Calculated properties

originally adsorbate-free (111) facet of bixbyite Y2O3 after an uptake of 0.5 HBr per nm², reaction HBr(g) → HBr(surface, split or whole), lateral cell area of 1.94 nm² by r2SCAN+rVV10 (remark: not checked against measurements) → average ΔE of reaction over the coverage range from zero to the present coverage -3.66 eV
(O2)_i in a-GaZnO (Ga:Zn = 1:2), at a site beside a void where it rests at charge 0 as a triplet O2 molecule, with O–Zn bonds of 2.46 Å and 2.36 Å by HSE06 (relaxed in HSE06) (remark: a learned potential made the glass; not checked against measurements, and a related check on crystals missed; one site in one model) → defect correlation energy U_eff 0.52 eV
ZnO in No. 186, Cd substituting for Zn at a c-type threading screw dislocation (TSD), b = [0001], line direction [0001], lowest-energy core found, one defect every 10.4 Å along the line by DFT (r2SCAN) → shortest interatomic distance from Cd in the bulk crystal (charge state 0) 2.16 Å, Löwdin atomic charge on Cd in the bulk (q = 0) 1.44 e, relaxation volume in the bulk, charge state 0 7.5 Å^3
α-cristobalite SiO2(101) with 4.9 single silanols per nm², etch step (*O)SiF3 + HF(g) + NH3(g) → *OH + NH3(g) + SiF4(g) (HF breaking the last Si-O back bond, with NH3 as the proton's relay), 1.63 nm² cell by RPBE//r2SCAN+rVV10 (remark: r2SCAN+rVV10 missed its lab check on barriers; a barrierless path may exist; a higher saddle may lie on the way; a lower path may exist; the saddle covers only a later part of the step) → barrier height relative to the separated reactants -0.42 eV
reaction Rh(EtCp)(chd)* → Rh(chd)* + (EtCp)* on Rh(111) precovered with 10.2 H per nm², 1.57 nm² cell, chd: 1,3-cyclohexadiene by harmonic transition-state theory on RPBE//rev-vdW-DF2 (remark: DFT didn't follow the whole path; the saddle is mainly another motion than the bond's breaking; may be too fast, as any rise to the separated fragments isn't counted; the reactant is unbound in this method, so this means little) → log10(kf/s⁻¹) at 200 °C 0.0, log10(kf/s⁻¹) at 300 °C 2.1, log10(kf/s⁻¹) at 400 °C 3.6
SiHCl3(ads) → SiHCl2(ads) + Cl(ads) on Si-terminated NbSi2(10-12) at an Cl precoverage of 9.1 nm⁻², simulation cell of 1.53 nm² in the surface plane by optB88-vdW//rev-vdW-DF2 (remark: the same calculation in rev-vdW-DF2 missed its lab check on clean surfaces' barriers; the surface itself rearranges; the layer rearranges into a lower form than its reference; an adsorbed state may be short-lived; the layer has a lower arrangement that the search missed; counts from the reactant's rearranged layer; the top may be too high, as its layer is in a higher form than the reactant's; the search may have missed a lower arrangement of the layer; may include a further rebuilding of the surface) → ETS − EIS, with the adsorbed reactant as initial state 2.21 eV
hexagonal La2O3, vacancy–F complex (VO–FO), charge -1, spin 1, on the O site with 6 La at a mean 2.73 Å and the O site with 4 La at a mean 2.39 Å, about Cs symmetry, nucleus: La with 5 O at 2.31 to 2.84 Å and 1 F at 2.95 Å, 3.81 Å from the atom with the most spin, mean of 2 alike by hybrid DFT (HSE06) → integrated spin magnetization in the atom's Voronoi volume 0.163 electrons, spin-up minus spin-down s occupation in the atom's PAW sphere 0.002 electrons, local p-channel spin population (PAW-sphere projection) 0.007 electrons, d-orbital spin population in the atom's PAW sphere 0.059 electrons, atomic f spin population ρf (PAW sphere) 0.009 electrons
rutile TiO2 in No. 136, Cr dopant on a Ti site (CrTi), total magnetic moment 2 μB for q = 0 and 3 μB for q = -1 by HISS (remark: depends on the cell's size; the host also self-traps holes; such barriers missed their lab check, and real ones can be far lower) → height of the crossing point above the initial-state minimum in the configuration coordinate diagram, hole capture at q = -1 0.00 eV, Marcus barrier for hole capture in charge state -1 0.00 eV
pristine Ir(111), C atom (in C2CoNO3; bonded to O and Co) of reacted Co(CO)3(NO) (split into C2CoNO3 (on Ir) and CO (on Ir)), 0.98 nm⁻² coverage by PBEsol ΔSCF on r2SCAN+rVV10 geometries (remark: its lab check passed, but had no case like this; other products may be lower) → C 1s core-level binding energy (CLBE, Fermi-level reference, aligned to one measured peak) 285.59 eV
reaction HfCl4(g) + 3 SiH4(g) → HfSi(s) + 2 SiCl2(g) + 6 H2(g) by rev-vdW-DF2 (remark: this method missed its lab check, putting depositions too far uphill) → E_elec(products) − E_elec(reactants) 3.33 eV, reaction free energy at 200 °C with each gas at 1 bar 0.83 eV, reaction free energy at 300 °C with each gas at 1 bar 0.36 eV, reaction free energy at 400 °C with each gas at 1 bar -0.12 eV
Si vacancy near the interface of nitrided SiO2 on Si(110), 8.4 Å into Si from interface 1, 4-fold Si-coordinated site by hybrid DFT (HSE06) (remark: one site in one model) → M_tot (spin) for charge state 0 0.00 Bohr magnetons, R_min(Si-Si) across the vacancy (charge 0) 2.84 Å
S adatom defect in free-standing monolayer InSe by r2SCAN+rVV10 (remark: the same atoms are lower as another defect; such values missed their lab check) → trap level Et − Ev (+/0) -0.20 eV, trap depth Ec − Et (+/0) 2.27 eV, ε(+1/0) vs. vacuum -6.46 eV, trap level Et − Ev (0/-) 2.43 eV, trap depth Ec − Et (0/-) -0.35 eV, ε(0/-1) vs. vacuum -3.84 eV